{"formula": "Mo₆PtAl", "sg": "P4̄m2", "xc": "r2SCAN+SOC", "average DOS within approximately ±0.4 eV of the Fermi level [states/eV per atom]": 0.720}
{"formula": "Si₄AsN₃O₂", "sg": "P1", "xc": "r2SCAN meta-GGA", "strong optical absorption onset E_onset at 10 μm⁻¹ [eV]": 4.549, "spectral reflectance at 589 nm [%]": 13.30, "refractive index n (λ = 589 nm)": 2.148, "imaginary part of the refractive index at 589 nm": 0.000, "refractive index n (λ = 193 nm)": 2.475, "imaginary part of the refractive index at 193 nm": 1.211}
{"formula": "TaNb14Mo", "sg": "P4/mmm", "case": "neutral Nb vacancy (site 1 of 5), 32-atom cell, from the pure elements", "xc": "HSE06 hybrid DFT", "remark": "doubtful: it includes the strain energy of another functional's geometry", "E_f [eV]": 3.06}
{"formula": "(100)-oriented TiMo₈ surface", "sg": "C2/m", "case": "12.0 Å slab", "xc": "r2SCAN meta-GGA", "surface energy γ [J m⁻²]": 3.23}
{"formula": "L12 TiRh₃", "case": "Sr(Rh) center, 1/24 substitution", "xc": "r2SCAN+SOC", "average DOS within approximately ±0.4 eV of the Fermi level [states/eV per atom]": 0.795}
{"formula": "BiNbO4", "sg": "Cmc21", "case": "(110) surface, 7.6 Å film", "xc": "MS2", "ionization potential (IP) [eV]": 6.85}
{"formula": "Na₂InBiI₆", "sg": "R3", "case": "Hf(Bi) center, 1/4 substitution", "xc": "DFT-LDA", "net spin magnetization integrated over the cell [Bohr magnetons]": 1.004, "largest local magnetic moment (spin contribution) [Bohr magnetons]": 0.407}
{"formula": "CuPS", "sg": "Pnma", "xc": "HSE06 hybrid DFT", "average DOS within approximately ±0.4 eV of the Fermi level [states/eV per atom]": 0.016}